Computed values

formula	symmetry	system	method	remark	²⁷Al C_Q [MHz]	net unpaired spin inside the atomic Voronoi polyhedron [electrons]
2H-AlN	-	substitutional Mg impurity at the Al site complexed with a substitutional C impurity at the N site, charge +1, spin 1/2, about C1 symmetry, nucleus: Al with 3 N at 1.85 to 1.90 Å and 1 C at 2.25 Å, 2.25 Å from the atom with the most spin	PBEsol on HSE06 geometries	this charge is never the stable one	13.6	0.040
alpha-Al2O3	R-3c	Zr on Al's site next to Zr on Al's site, charge -1, spin 1/2, about Ci symmetry, nucleus: Al with 6 O at 1.74 to 2.05 Å, 3.33 Å from the atom with the most spin, mean of 2 alike	DD-PBE0 on HSE06 geometries	-	-10.3	0.003